Formula; Space group; System; Method; Remark; Result
Cu; Fm-3m, #225; ordered Pt-for-Cu substitution (1 per 16 Cu sites), neutral Cu15Pt cell of space group Im-3m, uniaxial tension along [110], other stress components relaxed; r2SCAN meta-GGA; -; lateral strain ε_lat parallel to [001] at 10% axial extension -9.9 %
Ru; P6_3/mmc, #194; tensile loading in the [2-1-13] direction, uniaxial stress state; r2SCAN meta-GGA; -; "ε_trans (⊥ load, ⊥ [01-10]) at ε_axial = +1% -0.3 %; ε_trans (⊥ load, ⊥ [01-10]) at ε_axial = +2.5% -0.7 %; ε_trans (⊥ load, ⊥ [01-10]) at ε_axial = +5% -1.4 %"
NbN; Fm-3m; under a constant hydrostatic pressure of 4 GPa, in tension along [111], other stresses relaxed, stress and strain counted from the hydrostatic state; r2SCAN meta-GGA; in r2SCAN the structure is unstable, or nearly so, even before it's strained; "ε_trans (⊥ load, ⊥ [1-10]) at ε_axial = +45% -9.0 %; ε_trans (⊥ load, ⊥ [1-10]) at ε_axial = +47.5% -9.1 %; ε_trans (⊥ load, ⊥ [1-10]) at ε_axial = +50% -9.3 %; ε_trans (⊥ load, ⊥ [1-10]) at ε_axial = +52.5% -9.4 %; ε_trans (⊥ load, ⊥ [1-10]) at ε_axial = +55% -9.5 %; ε_trans (⊥ load, ⊥ [1-10]) at ε_axial = +57.5% -9.6 %"
W; Im-3m, #229; ordered Os-for-W substitution (1 per 16 W sites), charge-neutral W15Os cell with Pm-3m symmetry, uniaxial tensile loading along [100], all other stress components relaxed to zero; r2SCAN meta-GGA; -; lateral strain ε_lat parallel to [010] at 15% axial extension -4.7 %
TaN; P-6m2, #187; WC prototype, [2-1-13] tensile loading, all other stresses zero; r2SCAN meta-GGA; past the first instability in r2SCAN; "ε_trans (⊥ load, ⊥ [01-10]) at ε_axial = +15% -3.2 %; ε_trans (⊥ load, ⊥ [01-10]) at ε_axial = +17.5% -3.8 %; ε_trans (⊥ load, ⊥ [01-10]) at ε_axial = +20% -4.4 %; ε_trans (⊥ load, ⊥ [01-10]) at ε_axial = +22.5% -4.9 %"
ZrN; Fm-3m; in compression along [110], other stresses relaxed; r2SCAN meta-GGA; -; "[001] lateral strain at a longitudinal compressive strain of 0.8% 0.1 %; [001] lateral strain at a longitudinal compressive strain of 2% 0.3 %; [001] lateral strain at a longitudinal compressive strain of 4% 0.5 %; [001] lateral strain at a longitudinal compressive strain of 6% 0.7 %; [001] lateral strain at a longitudinal compressive strain of 8% 0.7 %; [001] lateral strain at a longitudinal compressive strain of 10% 0.7 %"
GaSb; F-43m, #216; [110] compression with full transverse and shear relaxation; r2SCAN meta-GGA; -; "[001] lateral strain at a longitudinal compressive strain of 12% 4.8 %; [001] lateral strain at a longitudinal compressive strain of 14% 5.7 %; [001] lateral strain at a longitudinal compressive strain of 14.6% 5.5 %; [001] lateral strain at a longitudinal compressive strain of 16% 5.3 %"
SiC; F-43m, #216; [111] compression with full transverse and shear relaxation; r2SCAN meta-GGA; -; "[1-10] lateral strain at a longitudinal compressive strain of 0.8% 0.1 %; [1-10] lateral strain at a longitudinal compressive strain of 2% 0.2 %; [1-10] lateral strain at a longitudinal compressive strain of 4% 0.4 %; [1-10] lateral strain at a longitudinal compressive strain of 6% 0.7 %; [1-10] lateral strain at a longitudinal compressive strain of 8% 1.0 %; [1-10] lateral strain at a longitudinal compressive strain of 10% 1.3 %"
HfB2; P6/mmm, #191; AlB2 prototype, [0001] tensile loading, all other stresses zero; r2SCAN meta-GGA; -; "ε_trans (⊥ load, ⊥ [2-1-10]) at ε_axial = +15% -2.0 %; ε_trans (⊥ load, ⊥ [2-1-10]) at ε_axial = +17.5% -2.2 %; ε_trans (⊥ load, ⊥ [2-1-10]) at ε_axial = +20% -2.4 %; ε_trans (⊥ load, ⊥ [2-1-10]) at ε_axial = +22.5% -2.6 %; ε_trans (⊥ load, ⊥ [2-1-10]) at ε_axial = +25% -2.7 %; ε_trans (⊥ load, ⊥ [2-1-10]) at ε_axial = +27.5% -2.8 %"
AlRh; Pm-3m, #221; tensile loading in the [100] direction, uniaxial stress state; r2SCAN meta-GGA; past the first instability in r2SCAN; "ε_trans (⊥ load, ⊥ [010]) at ε_axial = +57.5% -11.3 %; ε_trans (⊥ load, ⊥ [010]) at ε_axial = +60% -11.5 %; ε_trans (⊥ load, ⊥ [010]) at ε_axial = +62.5% -11.7 %"
TiSi2; Fddd; C54 structure, axes b < a < c, in compression along [100], other stresses relaxed; r2SCAN meta-GGA; past the first instability in r2SCAN; "lateral strain ε_lat normal to the plane containing the load axis and [010] at 12% longitudinal compressive strain 1.3 %; lateral strain ε_lat normal to the plane containing the load axis and [010] at 14% longitudinal compressive strain 1.9 %; lateral strain ε_lat normal to the plane containing the load axis and [010] at 14.8% longitudinal compressive strain 2.6 %; lateral strain ε_lat normal to the plane containing the load axis and [010] at 15% longitudinal compressive strain 3.0 %"
AlN; P6_3mc, #186; ordered Sn-for-Al substitution (1 per 8 Al sites), Al7SnN8 on the wurtzite lattice, uncharged Cm cell, tensile loading in the [0001] direction, other stresses held at zero; r2SCAN meta-GGA; the cell distorts with no load, and only one orientation of that was followed; "ε_trans (⊥ load, ⊥ [-12-10]) at ε_axial = +11.9% -1.8 %; ε_trans (⊥ load, ⊥ [-12-10]) at ε_axial = +12.5% -1.8 %"